First-principles data

We ran HSE06 on the (311) surface of Te (Pm-3m) (10.5 Å film) (remark: doubtful: it includes the strain energy of another functional's geometry) and found that its γ_surf is 0.12 J m-2.
When the (100) V₅Pd₇ surface (C2/m, #12) (12.2 Å thin film) is calculated with optB88-vdW (remark: doubtful: it includes the strain energy of another functional's geometry), the γ_surf is 2.28 J m-2.
When Sr₄TeSeH₄ (P2/m, #10) is calculated with r²SCAN, the energy of mixing ΔE_mix (reference states: Sr₂TeH₂ and Sr₂SeH₂, both in space group I4/mmm) is 10.98 meV/atom.
We ran PET-OMat-S (machine-learned potential) on a neutral Na vacancy in NaAlSi (P4/nmm, #129) (24-atom supercell, referenced to the pure elements) and found that its E_form is 1.03 eV.
We ran r²SCAN on Ir substituting for Si in cubic perovskite strontium metasilicate (on 1 of 8 sublattice sites) and found that its cell length a is 3.699 Å, its ⟨d⟩ from the doped site to its 6 NNs is 1.983 Å and its volume change per atom is 3.459 %.
When the (11-20) surface of Al5P2As2Sb (R3m) (6.0 Å film) is calculated with HSE06, the electron affinity is 4.89 eV.
When the (110) surface of InGaBi2 (C2/m) (8.5 Å film) is calculated with r²SCAN, the workfunction is 4.09 eV.
When SnGe3 (I-42d) is calculated with r²SCAN, the density of states within about 0.2 eV of the Fermi energy is 0.007 states/eV per atom.
We ran rev-vdW-DF2 on neutral antisite Zr on the Pt sublattice in ZrPtS₃Se (P3m1, #156) (24-atom supercell) and found that its calculated maximum bandgap in the neighbourhood of the Fermi energy is 0.214 eV and its calculated energy gap between occupied and unoccupied states is 0.214 eV.
We ran r²SCAN on a neutral Se vacancy (site 6 of 7) in TaW₃Se₇Te (P3m1, #156) (48-atom supercell, referenced to the pure elements) (remark: doubtful: it includes the strain energy of another functional's geometry) and found that its E_form is 3.35 eV.
We ran PET-OMAD-S (machine-learned potential) on the (010) surface of Pt7Cu4 (P-1) (4.6 Å film) and found that its γ_surf is 2.04 J m-2.
We ran HSE06 on C substituting for N in TaMoN (Cm, #8) (on 1 of 12 sublattice sites) and found that its density of states within about 0.4 eV of the Fermi energy is 0.459 states/eV per atom.